{"formula": "Bi3Ga3Au4", "sg": "P3m1", "case": "+1% biaxial strain in the (0001) plane", "xc": "r2SCAN+SOC", "density of states within about 0.2 eV of the Fermi level [states/eV per atom]": 0.387}
{"formula": "PtSnNbTe6", "sg": "R3", "case": "+2% biaxial strain in the (0001) plane", "xc": "r2SCAN+rVV10", "density of states within about 0.2 eV of the Fermi level [states/eV per atom]": 0.423, "energy relative to the unstrained cell [meV/atom]": 5.737, "mean in-plane stress, positive in tension [GPa]": 1.604}
{"formula": "PdNiCo8", "sg": "P3m1", "xc": "rMS-RPBEl", "density of states within about 0.2 eV of the Fermi level [states/eV per atom]": 0.706, "spin polarisation near the Fermi level [%]": -58.68, "largest spin moment on one atom [μB]": 1.852}
{"formula": "ZnPd2Ag", "sg": "Fm-3m", "case": "on the lattice of MgPd2Zn", "xc": "SCAN", "density of states within about 0.2 eV of the Fermi level [states/eV per atom]": 0.187, "mean Fermi velocity [10⁵ m/s]": 9.599}
{"formula": "MgMnNb6", "sg": "Pm-3", "case": "-0.8% uniaxial strain along [111]", "xc": "DFT-PBEsol", "remark": "doubtful", "density of states within about 0.2 eV of the Fermi level [states/eV per atom]": 0.738}
{"formula": "PdFeS2", "sg": "P-6m2", "case": "at 16 GPa", "xc": "DFT (r2SCAN)", "density of states within about 0.2 eV of the Fermi level [states/eV per atom]": 0.532, "mean Fermi velocity [10⁵ m/s]": 3.907}
{"formula": "VNb3Y2Ge4", "sg": "C222", "xc": "DFT (r2SCAN)", "density of states within about 0.2 eV of the Fermi level [states/eV per atom]": 0.346}
{"formula": "Ti3Ta2NbGe4", "sg": "Amm2", "xc": "DFT (r2SCAN)", "density of states within about 0.2 eV of the Fermi level [states/eV per atom]": 0.335}